First-principles data

4H-carborundum, P_C-v_C associate, 4H polytype, charge 0, spin 1/2, on the hexagonal site of C and the quasi-cubic site of C, about Cs symmetry, nucleus: C with 4 Si at 1.87 to 1.95 Å, 3.58 Å from the atom with the most spin, mean of 2 alike | PBEsol on HSE06 geometries (remark: this charge is never the stable one) | ¹³C isotropic hyperfine parameter a_iso 20.5 MHz | axial component b of the carbon-13 hyperfine tensor (A∥ = a + 2b) 3.14 MHz | Voronoi spin population of the atom 0.032 electrons